Mg2Pd3Si2 (space group R3m) was studied in r2SCAN, where its rigidity modulus equals 42.6 GPa, its tensile modulus equals 114 GPa, its transverse contraction ratio equals 0.34, its volumetric mass density equals 6.44 g/cm3, its bulk modulus equals 121 GPa and its elastic anisotropy (universal index) equals 0.18.